Relaxed structures from a DFT study of the N vacancy at the perfect basal screw dislocation in GaN (P63mc)

They can include metastable forms and reference structures, such as a clean host or a free molecule. Learned potentials proposed many of the starting structures, and made any amorphous part.

The defect in the dipole's cell (Ga288N287, charge +1), relaxed in r2SCAN:
575
Lattice="16.6421 -15.5336 1.5917 16.5744 15.5336 -1.592 0 0 12.7345" pbc="T T T"
N 23.272 7.469 -0.723
Ga 10.365 8.085 -0.617
N 12.206 7.453 -0.467
Ga 21.426 8.104 -0.526
N 21.436 10.05 -0.502
Ga 12.207 10.67 -0.483
N 21.448 4.88 -0.402
Ga 12.221 5.502 -0.407
N 17.741 7.455 -0.404
Ga 15.899 8.091 -0.394
N 15.9 10.041 -0.4
Ga 17.738 10.681 -0.398
N 15.914 4.863 -0.299
Ga 17.746 5.506 -0.31
N 17.732 12.631 -0.327
Ga 15.893 13.265 -0.302
N 12.206 2.266 -0.17
Ga 21.395 2.934 -0.161
N 17.75 2.275 -0.085
Ga 15.907 2.914 -0.117
N 15.932 -0.315 0.159
Ga 12.239 0.322 0.191
Ga 17.761 0.326 0.15
N 3.858 2.275 0.205
N 26.118 2.258 0.21
Ga 29.754 2.913 0.168
N 17.767 -2.902 0.349
Ga 15.928 -2.266 0.314
N 21.441 -0.332 0.265
N 12.246 -2.909 0.393
N 10.428 -0.318 0.381
Ga 23.246 0.34 0.401
Ga 10.412 -2.26 0.53
Ga 21.453 -2.277 0.455
Ga 24.464 3.096 0.539
N 10.407 -5.478 0.638
Ga 7.61 2.906 0.565
N 7.613 4.855 0.617
Ga 26.116 5.56 0.576
Ga 23.308 -4.847 0.68
N 23.3 -2.881 0.672
Ga 6.7 -4.839 0.925
N 24.271 4.926 0.893
Ga 24.208 8.1 0.855
N 27.008 -5.493 0.951
N 6.689 -2.888 0.957
Ga 9.444 5.491 0.972
N 9.43 7.445 0.959
Ga 27.009 -2.268 1.061
N 20.505 7.457 1.083
Ga 13.135 8.088 1.131
N 13.135 10.039 1.113
Ga 20.503 10.683 1.109
N 28.841 -2.912 1.202
Ga 4.852 -2.267 1.169
N 26.998 -0.313 1.2
N 13.15 4.862 1.208
Ga 20.505 5.511 1.193
N 14.976 7.454 1.198
Ga 18.662 8.095 1.178
N 18.665 10.044 1.184
Ga 14.974 10.675 1.192
Ga 6.643 0.353 1.314
N 9.392 2.252 1.252
N 18.678 4.864 1.289
Ga 14.984 5.504 1.275
N 14.967 12.626 1.274
Ga 18.657 13.268 1.272
N 4.836 -0.318 1.386
N 32.529 -0.319 1.447
Ga 28.83 0.313 1.394
Ga 13.138 2.914 1.411
Ga 1.144 0.327 1.474
N 14.972 2.272 1.481
N 20.523 2.269 1.501
Ga 18.67 2.916 1.494
N 15.004 -13.266 1.709
Ga 18.679 -12.613 1.745
Ga 14.999 0.324 1.73
N 28.8 2.261 1.744
N 13.175 -0.319 1.798
N 18.692 -0.317 1.773
Ga 20.517 0.325 1.811
Ga 4.793 2.926 1.838
N 18.696 -10.662 1.907
Ga 15.022 -10.029 1.907
N 15.007 -2.907 1.919
Ga 18.686 -2.27 1.936
Ga 26.988 2.916 1.89
N 13.183 -10.674 1.96
Ga 20.534 -10.022 2
N 15.008 -8.08 1.987
Ga 13.173 -7.439 2.049
Ga 18.692 -7.441 2.012
N 18.694 -5.49 2.011
Ga 15.009 -4.855 1.997
N 20.526 -2.906 2.048
Ga 13.169 -2.266 1.96
Ga 9.444 0.324 1.964
N 6.588 2.243 2.026
N 20.532 -8.072 2.104
N 13.17 -5.493 2.07
Ga 20.534 -4.862 2.092
N 24.222 -0.24 2.15
N 26.997 4.852 2.133
N 9.482 -8.051 2.202
Ga 9.474 -4.846 2.248
N 9.463 -2.9 2.163
Ga 6.663 5.489 2.198
Ga 24.235 -7.45 2.313
N 24.239 -5.49 2.291
Ga 24.229 -2.25 2.275
N 7.635 -5.487 2.493
Ga 26.074 -4.853 2.528
Ga 7.639 -2.251 2.54
Ga 23.27 5.49 2.539
N 23.273 7.435 2.46
N 26.054 -2.889 2.616
N 10.39 4.854 2.605
Ga 10.365 8.082 2.563
N 12.207 7.453 2.715
Ga 21.433 8.092 2.658
N 21.437 10.041 2.681
Ga 12.207 10.671 2.699
N 3.92 -2.901 2.761
Ga 29.772 -2.272 2.818
N 7.685 -0.309 2.755
Ga 26.027 0.336 2.797
Ga 10.379 2.91 2.842
N 21.447 4.856 2.78
Ga 12.221 5.501 2.775
N 17.74 7.456 2.777
Ga 15.898 8.091 2.789
N 15.9 10.041 2.782
Ga 17.739 10.679 2.785
N 15.909 4.865 2.881
Ga 17.742 5.508 2.871
N 17.732 12.63 2.856
Ga 15.894 13.265 2.88
N 2.074 -0.316 3.039
N 29.765 -0.321 2.972
Ga 3.899 0.34 3.026
N 12.205 2.266 3.012
Ga 31.598 0.32 3.052
N 17.721 2.27 3.084
Ga 15.89 2.915 3.059
Ga 21.459 2.9 3.066
N 17.754 -13.261 3.314
Ga 15.925 -12.62 3.318
N 15.925 -0.319 3.341
Ga 17.751 0.324 3.333
Ga 29.733 2.911 3.349
Ga 12.238 0.321 3.374
N 3.858 2.274 3.388
N 25.872 2.257 3.416
N 15.936 -10.671 3.486
Ga 17.774 -10.027 3.505
N 17.764 -2.906 3.532
Ga 15.925 -2.268 3.498
N 21.44 -0.33 3.472
N 21.463 -10.656 3.593
Ga 12.264 -10.029 3.579
N 12.24 -8.082 3.644
N 17.768 -8.078 3.596
Ga 15.93 -7.442 3.581
N 15.93 -5.493 3.59
Ga 17.768 -4.857 3.595
N 12.244 -2.913 3.577
Ga 21.441 -2.299 3.649
N 10.427 -0.32 3.564
Ga 21.463 -7.446 3.712
N 21.466 -5.49 3.702
Ga 12.245 -4.858 3.668
Ga 10.411 -2.262 3.714
Ga 23.259 0.188 3.733
Ga 7.61 2.905 3.748
Ga 10.405 -7.437 3.799
N 10.403 -5.492 3.828
N 7.614 4.855 3.8
Ga 26.026 5.469 3.765
N 23.301 -8.089 3.883
Ga 23.305 -4.857 3.863
N 23.292 -2.89 3.858
Ga 23.973 2.807 3.999
Ga 24.2 8.085 4.039
N 27.009 -5.496 4.128
Ga 6.699 -4.843 4.109
N 6.689 -2.892 4.141
N 24.192 4.78 4.096
N 9.432 7.445 4.143
Ga 27.008 -2.262 4.246
Ga 9.445 5.49 4.156
N 20.504 7.45 4.264
Ga 13.135 8.087 4.313
N 13.136 10.037 4.295
Ga 20.505 10.678 4.291
N 28.841 -2.911 4.383
Ga 4.853 -2.269 4.353
N 27.005 -0.307 4.381
N 9.393 2.252 4.435
N 13.149 4.861 4.391
Ga 20.5 5.503 4.378
N 14.976 7.454 4.381
Ga 18.662 8.092 4.361
N 18.665 10.042 4.367
Ga 14.975 10.675 4.375
Ga 6.643 0.352 4.497
N 18.666 4.868 4.469
Ga 14.983 5.504 4.459
N 14.97 12.626 4.456
Ga 18.658 13.266 4.455
N 4.836 -0.319 4.569
N 32.53 -0.319 4.625
Ga 28.83 0.321 4.574
N 20.441 2.258 4.642
Ga 13.135 2.914 4.595
Ga 1.145 0.327 4.655
N 14.968 2.271 4.665
Ga 18.63 2.92 4.656
N 14.989 -13.265 4.89
Ga 18.679 -12.613 4.928
Ga 14.995 0.323 4.914
N 28.754 2.269 4.908
N 13.172 -0.321 4.981
N 18.671 -0.326 4.954
Ga 20.485 0.328 5.008
Ga 4.794 2.926 5.021
Ga 26.906 2.91 5.039
N 13.177 -10.677 5.145
N 18.696 -10.663 5.091
Ga 15.015 -10.031 5.091
N 15.004 -2.909 5.104
Ga 13.167 -2.269 5.144
Ga 18.679 -2.275 5.122
Ga 9.444 0.324 5.147
Ga 20.534 -10.023 5.184
N 15.005 -8.082 5.17
Ga 13.168 -7.445 5.232
Ga 18.691 -7.443 5.196
N 18.692 -5.493 5.196
Ga 15.006 -4.858 5.181
N 20.519 -2.914 5.238
N 6.589 2.243 5.209
N 20.531 -8.074 5.287
N 13.168 -5.498 5.253
Ga 20.531 -4.867 5.28
N 9.461 -2.902 5.346
N 24.285 -0.368 5.339
N 26.975 4.846 5.315
N 9.455 -8.108 5.388
Ga 9.469 -4.849 5.431
Ga 6.664 5.487 5.383
Ga 24.235 -7.453 5.497
N 24.24 -5.493 5.475
Ga 24.249 -2.312 5.481
N 23.272 7.422 5.647
N 7.632 -5.498 5.676
Ga 26.085 -4.87 5.714
Ga 7.638 -2.252 5.724
Ga 23.263 5.465 5.713
N 26.079 -2.918 5.803
N 10.39 4.853 5.789
Ga 10.367 8.078 5.75
Ga 21.433 8.085 5.84
N 3.921 -2.904 5.944
N 7.685 -0.31 5.938
N 12.209 7.451 5.899
N 21.437 10.036 5.865
Ga 12.212 10.665 5.883
Ga 29.775 -2.272 5.998
Ga 26.057 0.308 6
N 23.144 2.17 5.97
Ga 10.379 2.909 6.026
N 21.43 4.856 5.967
Ga 12.222 5.5 5.96
N 17.74 7.456 5.961
Ga 15.898 8.091 5.972
N 15.9 10.041 5.965
Ga 17.739 10.679 5.968
N 17.733 12.629 6.039
N 29.773 -0.319 6.147
N 15.907 4.864 6.065
Ga 17.74 5.508 6.056
Ga 15.895 13.264 6.062
N 2.075 -0.317 6.221
Ga 3.9 0.339 6.209
Ga 31.604 0.321 6.231
N 12.205 2.266 6.197
Ga 15.886 2.915 6.245
Ga 21.381 2.904 6.188
N 17.716 2.271 6.27
N 17.753 -13.261 6.495
Ga 15.924 -12.62 6.494
N 15.919 -0.32 6.526
Ga 17.744 0.324 6.518
Ga 29.728 2.913 6.506
N 21.435 -0.339 6.637
Ga 12.238 0.321 6.558
N 3.859 2.274 6.571
N 15.936 -10.671 6.667
Ga 17.773 -10.027 6.688
N 17.761 -2.908 6.719
Ga 15.922 -2.269 6.683
N 10.427 -0.32 6.747
N 26.007 2.24 6.659
N 21.463 -10.657 6.777
Ga 12.24 -10.036 6.753
N 12.233 -8.086 6.825
N 17.768 -8.078 6.78
Ga 15.929 -7.443 6.763
N 15.929 -5.494 6.774
Ga 12.241 -4.861 6.849
Ga 17.767 -4.858 6.78
N 12.242 -2.916 6.76
Ga 21.451 -2.287 6.831
Ga 23.24 0.327 6.781
Ga 21.463 -7.45 6.897
N 21.464 -5.496 6.886
Ga 10.41 -2.263 6.897
Ga 7.61 2.904 6.933
Ga 10.395 -7.45 6.965
N 10.4 -5.5 7.005
N 23.289 -2.913 7.05
N 7.614 4.854 6.985
Ga 26.056 5.506 6.95
N 23.302 -8.091 7.068
Ga 23.303 -4.868 7.054
Ga 24.202 8.089 7.216
N 27.014 -5.503 7.318
Ga 6.698 -4.846 7.291
N 6.689 -2.894 7.324
Ga 24.248 2.919 7.269
N 24.226 4.853 7.302
Ga 9.445 5.488 7.341
N 9.432 7.441 7.329
Ga 27.023 -2.282 7.433
Ga 4.852 -2.27 7.536
N 20.503 7.455 7.451
Ga 13.136 8.085 7.498
Ga 18.661 8.094 7.545
N 13.138 10.035 7.481
Ga 20.504 10.679 7.473
N 28.855 -2.918 7.567
N 27.039 -0.331 7.569
N 9.393 2.252 7.62
N 13.15 4.861 7.576
Ga 14.984 5.503 7.644
Ga 20.498 5.508 7.558
N 14.977 7.454 7.565
N 18.665 10.043 7.551
Ga 14.977 10.673 7.559
N 14.975 12.624 7.641
Ga 18.657 13.267 7.639
Ga 6.642 0.352 7.681
N 18.666 4.868 7.654
N 4.835 -0.32 7.753
N 32.532 -0.318 7.806
Ga 1.147 0.327 7.837
Ga 28.856 0.312 7.758
N 20.454 2.266 7.819
Ga 13.135 2.914 7.781
Ga 18.635 2.918 7.839
N 14.968 2.272 7.853
N 14.987 -13.263 8.062
Ga 18.68 -12.613 8.108
N 18.677 -0.321 8.135
Ga 14.995 0.323 8.1
N 28.83 2.259 8.1
N 13.171 -0.32 8.165
Ga 20.498 0.33 8.176
Ga 4.793 2.926 8.205
Ga 27.025 2.919 8.218
N 13.173 -10.675 8.317
N 18.697 -10.663 8.273
Ga 15.012 -10.031 8.268
N 15.004 -2.908 8.288
Ga 13.167 -2.268 8.326
Ga 18.684 -2.272 8.304
Ga 9.444 0.324 8.331
Ga 20.534 -10.024 8.368
N 15.004 -8.081 8.352
Ga 13.167 -7.443 8.409
Ga 18.693 -7.442 8.38
N 13.167 -5.496 8.434
N 18.693 -5.491 8.379
Ga 15.006 -4.857 8.363
N 20.523 -2.908 8.42
N 6.588 2.242 8.393
N 20.531 -8.075 8.473
Ga 20.533 -4.861 8.463
N 9.462 -2.902 8.528
N 24.289 -0.323 8.467
N 27.005 4.859 8.495
N 9.465 -8.083 8.576
Ga 9.47 -4.85 8.609
Ga 24.246 -2.272 8.644
Ga 6.663 5.487 8.567
Ga 24.236 -7.456 8.683
N 24.242 -5.499 8.662
N 23.271 7.452 8.835
N 7.633 -5.494 8.858
Ga 26.081 -4.867 8.897
Ga 7.639 -2.252 8.906
Ga 23.263 5.51 8.895
Ga 10.367 8.08 8.934
N 26.073 -2.913 8.985
N 10.391 4.853 8.974
Ga 21.429 8.097 9.025
N 21.436 10.045 9.049
N 3.92 -2.903 9.127
N 7.686 -0.31 9.121
N 23.173 2.205 9.12
Ga 12.222 5.5 9.145
N 12.209 7.451 9.084
N 17.74 7.457 9.146
Ga 12.211 10.666 9.067
Ga 29.782 -2.277 9.184
Ga 26.066 0.304 9.155
Ga 10.38 2.909 9.211
N 21.44 4.874 9.151
Ga 17.741 5.508 9.24
Ga 15.899 8.091 9.157
N 15.9 10.041 9.151
Ga 17.739 10.68 9.152
N 17.733 12.63 9.224
Ga 15.895 13.264 9.249
N 29.786 -0.326 9.336
N 15.909 4.865 9.25
N 2.073 -0.317 9.406
Ga 3.899 0.34 9.393
Ga 31.614 0.319 9.417
N 12.207 2.267 9.383
Ga 15.893 2.915 9.431
Ga 21.398 2.924 9.36
N 17.725 2.273 9.457
N 17.755 -13.261 9.675
Ga 15.927 -12.619 9.669
N 15.924 -0.318 9.709
Ga 12.239 0.322 9.742
Ga 17.751 0.326 9.7
Ga 29.774 2.916 9.696
N 15.936 -10.67 9.845
N 21.45 -0.321 9.813
N 3.857 2.274 9.755
N 26.07 2.257 9.811
Ga 12.265 -10.023 9.935
Ga 17.774 -10.026 9.869
Ga 15.93 -7.441 9.944
N 12.245 -2.911 9.944
N 17.764 -2.905 9.902
Ga 15.925 -2.267 9.865
N 10.428 -0.318 9.931
Ga 23.259 0.344 9.928
N 21.463 -10.657 9.961
N 12.242 -8.076 10.01
N 17.768 -8.077 9.963
N 15.93 -5.492 9.956
Ga 12.246 -4.855 10.032
Ga 17.769 -4.855 9.962
Ga 21.458 -2.275 10.008
Ga 10.407 -7.43 10.146
Ga 21.464 -7.446 10.079
N 21.469 -5.492 10.068
Ga 10.411 -2.261 10.079
Ga 7.61 2.905 10.117
Ga 26.091 5.537 10.126
N 10.405 -5.486 10.188
Ga 23.307 -4.855 10.232
N 23.297 -2.896 10.223
N 7.614 4.855 10.168
N 23.301 -8.091 10.253
Ga 24.35 2.991 10.298
Ga 24.209 8.109 10.399
N 27.012 -5.5 10.502
Ga 6.699 -4.841 10.473
N 6.689 -2.89 10.507
N 24.251 4.888 10.476
Ga 9.444 5.491 10.524
N 9.431 7.445 10.512
Ga 27.021 -2.278 10.611
N 20.503 7.461 10.635
Ga 4.852 -2.268 10.719
N 27.038 -0.324 10.741
Ga 20.5 5.514 10.742
N 14.977 7.454 10.75
Ga 13.136 8.087 10.683
Ga 18.66 8.096 10.729
N 13.136 10.037 10.666
N 18.665 10.045 10.735
Ga 14.975 10.674 10.744
Ga 20.503 10.684 10.657
N 28.853 -2.917 10.751
N 9.393 2.252 10.803
N 13.152 4.861 10.761
N 18.672 4.869 10.838
Ga 14.986 5.503 10.829
N 14.97 12.625 10.826
Ga 18.656 13.268 10.824
N 4.835 -0.318 10.936
Ga 28.86 0.31 10.938
Ga 6.642 0.353 10.865
N 32.531 -0.319 10.998
Ga 1.146 0.327 11.024
N 14.977 2.273 11.04
N 20.482 2.277 11.008
Ga 13.14 2.914 10.966
Ga 18.653 2.919 11.023
N 15.018 -13.266 11.25
Ga 18.677 -12.613 11.293
N 13.175 -0.318 11.35
N 18.687 -0.317 11.317
Ga 15 0.324 11.284
N 28.862 2.259 11.277
Ga 20.512 0.335 11.356
Ga 4.792 2.926 11.388
Ga 27.078 2.933 11.385
N 13.188 -10.671 11.501
N 18.695 -10.662 11.456
Ga 15.025 -10.027 11.452
N 15.01 -8.079 11.536
Ga 15.01 -4.854 11.547
N 15.007 -2.905 11.472
Ga 13.17 -2.265 11.51
Ga 18.689 -2.268 11.485
Ga 9.444 0.324 11.514
Ga 20.533 -10.022 11.551
Ga 13.175 -7.436 11.593
Ga 18.692 -7.44 11.563
N 13.171 -5.491 11.618
N 18.695 -5.49 11.562
Ga 20.535 -4.859 11.642
N 20.527 -2.906 11.597
N 6.587 2.244 11.576
N 20.532 -8.072 11.656
N 9.463 -2.895 11.712
N 24.281 -0.304 11.659
N 27.021 4.871 11.672
Ga 6.662 5.489 11.749
N 9.474 -8.062 11.756
N 24.241 -5.49 11.844
Ga 9.474 -4.84 11.793
Ga 24.245 -2.258 11.819
Ga 24.235 -7.45 11.866
N 7.637 -5.48 12.042
Ga 26.079 -4.859 12.079
Ga 7.638 -2.25 12.09
Ga 23.258 5.54 12.069
N 26.07 -2.903 12.165
N 10.39 4.854 12.156
N 3.92 -2.9 12.311
N 7.685 -0.308 12.305
Ga 26.062 0.307 12.322
Ga 29.775 -2.276 12.37
Ga 10.379 2.91 12.393
N 29.771 -0.323 12.528
N 23.132 2.177 12.473
N 2.074 -0.316 12.592
Ga 3.899 0.34 12.577
Ga 31.604 0.319 12.606
N 17.757 -13.261 12.864
Ga 15.93 -12.62 12.865
N 15.937 -10.67 13.035
N 21.462 -10.656 13.144
Ga 12.283 -10.016 13.119
Ga 17.775 -10.026 13.055
N 17.769 -8.077 13.147
Ga 15.932 -7.44 13.131
N 15.931 -5.491 13.141
Ga 17.77 -4.854 13.145
N 12.249 -8.072 13.193
Ga 12.249 -4.852 13.217
Ga 10.417 -7.417 13.331
Ga 21.465 -7.443 13.262
N 21.47 -5.486 13.251
N 23.301 -8.089 13.435
